First-principles data

CuNbO₃ (space group No. 12); r²SCAN; polaron-renormalized electron effective mass 11 m_0
trigonal Y₂O₂S, yttrium interstitial; r2SCAN with HSE06 band edges; number of unpaired spins in charge state -2 1
Ru(0001)/Sr-terminated SrVO₃(001) (cubic perovskite type) interface; r2SCAN+rVV10; interface distance d_int 3.22 angstrom
I4/mmm ZrAl₃(001) deposited on Pnma LaAsTe(001); r2SCAN+rVV10 with HSE06 band edges (remark: this method failed a lab check: a barrier's change between two metals on one substrate); Schottky barrier height for holes 0.32 eV
Fm3̄m HfO₂(110) on top of Fd3̄m C(110); r2SCAN+rVV10; work of separation per unit area 1.37 J/m2; interface dipole -3.08 eV
Ti2IrAu2 (space group Cmmm); r²SCAN; AFM ordering temperature (TN) 182 K; maximum magnon velocity 26 km/s
Zr₄IrPd (space group No. 124); r²SCAN; size of the Ir NMR quadrupolar coupling CQ 427 MHz; highest nuclear quadrupole resonance frequency of iridium 214 MHz
C15 MgCu₂; AM05; bulk modulus 101 GPa [measured: bulk modulus = 88.8 GPa (single crystal, 200 K, adiabatic, from single-crystal elastic constants)]
6H-perovskite Ba₃MgSb₂O₉, samarium substituting for barium, Wyckoff site 2b, x = 0, y = 0, z = 0.25, growth conditions minimizing the defect formation energy; r2SCAN with HSE06 band edges; formation energy with the Fermi level at midgap 1.09 eV
Cs₃Mo₂I₉ (space group No. 194); r2SCAN + SOC; orbital moment per Mo atom (M ∥ c) 0.052 μ_B; mL(Mo) with spins along the a direction 0.044 μ_B
VH2 (space group I4/mmm); r²SCAN (remark: The state that began with all its spins parallel has lost its moments, and lies 139 meV per spin above this order in r2SCAN, which is far more than parallel spins do in the model. So its spins don't follow the model, and none of these values can be relied on); Curie–Weiss θ 564 K; maximum magnon velocity 59 km/s; spin-wave velocity along the slowest direction 44 km/s
BaSr2IrO5 (space group Immm); r²SCAN; EFG Vzz (Ir) 17.4 ×10²¹ V/m²; Ir quadrupolar asymmetry parameter ηQ 0.16; size of the Ir NMR quadrupolar coupling CQ 343 MHz; highest nuclear quadrupole resonance frequency of iridium 172 MHz